DFT results

A Te_Cl center in orthorhombic CaCl₂ in #58 (1/16 substitution) was studied in rSCAN, where its net μ_spin per cell equals 1 μB and its maximum site-projected spin moment equals 0.463 μB.
The (001) surface of B20 RuGe (7.3 Å thick film) was studied in PET-OMAD-S (machine-learned potential), where its γ_surf equals 1.89 J m-2.
The (001) surface of FeB in Pnma (5.9 Å film) was studied in PBE, where its net magnetic moment μ equals 0.87 Bohr magnetons per atom.
InScO₃ in #155 was studied in PW91, where its theoretical band-gap energy equals 2.61 eV.
Within r²SCAN, CsCdI3 in Pm-3m is found to have an average volume per atom of 42.8 Å³ per atom.
Within PBE, a (0001) thin film of Ge₃N₄ (t ≈ 8 Å, outermost N atoms replaced with P) is found to have a valence band maximum below the vacuum level of 5.73 eV.
Within HSE06, a Zn_In center in a sheet of InGaSe₂ (1/9 substitution) (remark: doubtful) is found to have a valence band maximum below the vacuum level of 6.17 eV.
The (100) surface of CoB in #62 (7.6 Å thick film) was studied in rVV10, where its N(E) within ~0.2 eV of EF equals 0.711 states/eV per atom.